Calculated properties

Zr4BTe4 in C2/m, monoclinic, (010) face, 5.6 Å slab | r2SCAN | N(E) within ~0.2 eV of EF: 0.361 states/eV per atom
Ni7Co3 in C2/m, monoclinic, neutral vacancy on the nickel sublattice (VNi) (site 4 of 4), supercell size: 30 atoms | PBEsol | average outward displacement of the defect's nearest neighbors: -0.026 Å | maximum host-atom displacement Δr_max: 0.047 Å
Co7Ti4Ge6 in Im-3m, cubic, silicon replacing germanium (SiGe), 1 in every 12 substituted | PBEsol | N(E) within ~0.4 eV of EF: 0.755 states/eV per atom
Zn5SeTe4 in I-4m2, tetragonal | Stillinger-Weber (force field) (remark: without LO-TO splitting) | highest phonon wavenumber at q = 0 (without LO–TO splitting): 304 1/cm
InZn3La in C2/m, monoclinic | vdW-DF2 | N(E) within ~0.4 eV of EF: 0.487 states/eV per atom
GaIn4P4Sb in Cm, monoclinic, selenium replacing phosphorus (SeP) (site 2 of 4), 1 in every 12 substituted | BEEF-vdW | substitutional energy: 0.1 eV
Zn2KRb3Ge2 in Pm, monoclinic, neutral interstitial hydrogen (H_i), pure-element reservoirs, 32-atom supercell | r²SCAN+D3(BJ) | formation energy E_f: 0.4 eV
AuCsC2 in P4/mmm, tetragonal, (110) face, 10.0 Å slab | optB88-vdW | ionization energy: 4.7 eV